Zr substituting for In (site 2 of 3) in GaIn3O6 (space group R3) (1 in 12) was studied in r2SCAN, where its substitution energy equals -4.0 eV.
Silicon-site arsenic (AsSi) (next to 6 Cu and 3 Sc) in ScCuSi (space group P-62m) (1 in 9) was studied in PET-MAD-S 1.6 (machine-learned potential), where its substitution energy equals -0.4 eV.
Within PBE, Ge substituting for Al in layered hexagonal AlN (space group P63/mmc) (1 in 16) is found to have a substitution energy of 5.1 eV.
Within LDA, manganese-site cadmium (CdMn) in CuMnO$_2$ (space group C2/m) (1 in 9) (remark: not the ground state; doubtful: it includes the strain energy of another functional's geometry) is found to have a substitution energy of 0.8 eV.
Within PBEsol, sulfur-site phosphorus (PS) in tetragonal platinum(II) sulfide (under -0.75% of biaxial strain in the (001) plane, 1 in 16) is found to have a substitution energy of 0.6 eV.
Cadmium-site gallium (GaCd) in CdO (cadmium oxide) (space group F-43m) (1 in 16) was studied in PBE (remark: doubtful), where its substitution energy equals -2.3 eV.
Within PBE+D3(BJ), molybdenum-site iron (FeMo) in WMoSe$_4$ (space group P-6m2) (1 in 4) is found to have a substitution energy of 2.3 eV.
Within PBE, nitrogen-site carbon (CN) (site 1 of 4) in GaAl$_3$N$_4$ (space group Pm) (1 in 16) is found to have a substitution energy of 4.4 eV.
Sn substituting for Ga in Ga2AlAs3 (space group Cm) (1 in 10) was studied in r2SCAN (remark: doubtful: it includes the strain energy of another functional's geometry), where its substitution energy equals 1.8 eV.
Within r2SCAN, Au substituting for Ni in PtNiCuAl3 (space group R3m) (1 in 4) is found to have a substitution energy of -0.1 eV.
Bi substituting for Sn (next to 4 Sn) in SiSn (space group P3m1) (1 in 12) was studied in PBEsol, where its substitution energy equals 0.6 eV.
Selenium-site chlorine (ClSe) in wurtzite zinc selenide (1 in 18) was studied in PBEsol, where its substitution energy equals 1.1 eV.
Within PBEsol, tin-site gallium (GaSn) (site 1 of 3) in Sn$_3$GeO$_8$ (space group Pmmm) (1 in 6) is found to have a substitution energy of 1.5 eV.
Within PBEsol, tellurium-site bismuth (BiTe) in zinc-blende beryllium telluride (1 in 16) (remark: doubtful) is found to have a substitution energy of 2.2 eV.
Gallium-site tin (SnGa) (next to 1 Ga and 3 Se) in Ga$_2$SeS (space group P-6m2) (1 in 16) was studied in PET-OMat-S+D3(BJ) (machine-learned potential), where its substitution energy equals 0.9 eV.
Within MACE-MPA-0 (machine-learned potential), tungsten-site vanadium in C15 HfW$_2$ (1 in 16) is found to have a substitution energy of 0.1 eV.
Within r²SCAN+rVV10, zinc-site copper (CuZn) (site 2 of 6) in MgZn$_3$O$_4$ (space group Pm) (1 in 12) (remark: doubtful: it includes the strain energy of another functional's geometry) is found to have a substitution energy of 2.6 eV.
Phosphorus-site sulfur (SP) in Ga$_2$NP (space group R3m) (1 in 7) was studied in PBE (remark: doubtful: it includes the strain energy of another functional's geometry), where its substitution energy equals -0.6 eV.
Within MACE-MPA-0 (machine-learned potential), nitrogen-site sulfur (SN) in InBNSb (space group R3m) (1 in 7) is found to have a substitution energy of -0.1 eV.
Antimony-site germanium (GeSb) (next to 4 Al) in GaAl$_2$Sb$_3$ (space group I-4m2) (1 in 15) was studied in PBEsol, where its substitution energy equals 0.7 eV.
In substituting for Ge in ZrGeO4 (space group P4/nbm) (1 in 4) was studied in PET-OMat-S (machine-learned potential), where its substitution energy equals 2.3 eV.
Within r²SCAN+rVV10, Cl substituting for Se (site 6 of 6) in SnGe7Se8 (space group Cm) (1 in 16) is found to have a substitution energy of 0.3 eV.
Within PBE+D3(BJ), Cu substituting for Zn in ZnSiN2 (space group R3m) (1 in 7) is found to have a substitution energy of 1.6 eV.
Bismuth-site lead (PbBi) in Ag$_3$Bi (space group Pm-3m) (1 in 8) was studied in TPSS (remark: doubtful: it includes the strain energy of another functional's geometry), where its substitution energy equals 0.1 eV.
Gallium-site silicon (SiGa) (site 2 of 3) in Pt$_4$AlGa$_7$ (space group P-43m) (1 in 28) was studied in r2SCAN (remark: doubtful), where its substitution energy equals 0.2 eV.
Within r2SCAN, gallium-site germanium (GeGa) in beta-InGaO$_3$ (1 in 6) (remark: doubtful: it includes the strain energy of another functional's geometry) is found to have a substitution energy of 1.9 eV.
Within r2SCAN, titanium-site zirconium (ZrTi) in HfTiC (space group Cmmm) (1 in 8) is found to have a substitution energy of 0.4 eV.
Molybdenum-site indium (InMo) in TiMoSe$_4$ (space group P-6m2) (1 in 4) was studied in LDA (remark: doubtful: it includes the strain energy of another functional's geometry), where its substitution energy equals 3.9 eV.
Antimony-site bismuth (BiSb) (next to 8 Cu and 4 Ni) in Ni$_3$Cu$_3$Sb$_2$ (space group P-4m2) (1 in 8) was studied in r2SCAN (remark: doubtful: it includes the strain energy of another functional's geometry), where its substitution energy equals 1.1 eV.
Within MACE-MPA-0 (machine-learned potential), arsenic-site germanium (GeAs) (site 1 of 6) in Ga$_7$AlAs$_8$ (space group Pm) (1 in 16) is found to have a substitution energy of 1.0 eV.
Within PBEsol, aluminum-site mercury (HgAl) (site 4 of 5) in In$_3$Al$_5$P$_8$ (space group Cm) (1 in 10) is found to have a substitution energy of 2.1 eV.
Ag substituting for Hg (next to 3 Se and 1 Te) in Hg2SeTe (space group R3m) (1 in 14) was studied in PBE, where its substitution energy equals 0.5 eV.